At the DFT-r2SCAN level, a 2D form of GeSSe (space group P2/m) (4 layers thick) shows an EA of 5.85 eV.
According to DFT (LDA), the ordered Ge0.5Si0.5O2(100) surface (space group Pmn2_1) (8.4 Å thick film) has an EA of 6.23 eV.
At the PBEsol+D3(BJ) level, the (11-20) surface of RbAsF6 (space group R-3) (7.6 Å film) shows an EA of 3.72 eV.
According to DFT-PBEsol, the (010) surface of HfZrO4 (space group Pmmn) (7.1 Å film) has an EA of 2.36 eV.